α-cristobalite SiO2(101) with 4.9 single silanols per nm², etch step (*O)2Si(OH)2 + H2O(g) + NH3(g) → (*O)Si(OH)3 + *OH + NH3(g) (H2O breaking the Si-O back bond, with NH3 as the proton's relay; once the site has reacted with 1 H2O), 1.63 nm² cell by rev-vdW-DF2//r²SCAN+rVV10 (remark: not checked against measurements; a better way to the gas may need less) -> desorption energy E_des of the volatile product 0.76 eV
SiC (P63mc, no. 186), substitutional Si on the C site at the (4,4) quadruple Shockley stacking fault on the (0001) plane, polytype 4H, Zhdanov numbers along the outward normal of the Si face, net charge 0 by r²SCAN (VASP) (remark: not checked against measurements) -> E_seg (site nearest the SF plane vs. bulk k site, negative = bound) 0.034 eV, segregation energy E_seg from the bulk cubic (k) site to the most favourable site near the fault (negative for binding) 0.007 eV
Si-terminated (111) face of cubic fluorite-type CoSi2 with an isolated Ta adatom in each surface cell, as-cut d_12 = 0.77 Å, second layer (Co), 147 Å² surface cell by r2SCAN -> mean Co-Ta bond length at the interface with the substrate, added-atom bonds only 2.56 Å, mean Si-Ta bond length at the interface with the substrate, added-atom bonds only 2.50 Å
CuAl (C2/m, no. 12), (001) surface, outer planes as cut: Al/Cu/Cu/Al2Cu at depths of 0.0/1.2/1.3/2.6 Å, axes: 12.1 × 4.1 × 6.9 Å by rev-vdW-DF2 (remark: not checked against measurements) -> E_vac − E_F 4.56 eV
gas-phase dissociative ionization e⁻ + OMCTS → C8H23O4Si4⁺ (SMILES [CH2][Si]1(C)O[Si](C)(C)O[Si](C)(C)O[Si](C)(C)O1) (rearranged) + H + 2 e⁻, parent molecule: octamethylcyclotetrasiloxane by r²SCAN-D4//ωB97X-D3(BJ) (remark: not checked against measurements) -> thermochemical threshold at 0 K 9.58 eV
α-quartz GeO2, Mo_{i}, μ_i = μ_i(pure element) for every species by HSE06 (remark: a lower state may be missing; a hybrid suits this metal reservoir poorly; not checked against measurements) -> energy of formation for net charge 0 with the electron chemical potential at the VBM 4.21 eV, energy of formation for net charge -1 with the electron chemical potential at the VBM 9.10 eV, energy of formation for net charge -2 with the electron chemical potential at the VBM 14.27 eV
ZnO (P63mc) with Sc on 2.78% of the Zn sites (1.2×10²¹ cm⁻³), periodic array of neutral dopants, at the undoped r2SCAN lattice, no spin-orbit coupling by HSE06 on r²SCAN geometries (remark: this method missed its lab check) -> theoretical shift in bandgap energy from the undoped to the doped crystal (host-like band edges) -0.071 eV
gas-phase reaction AlH(CH3)Cl → AlHCl + CH3 by PBE0-D3(BJ) (remark: not checked against measurements) -> ΔH_298K of reaction 333.4 kJ/mol, molar reaction entropy at 298 K, 1 bar 141 J/(mol K)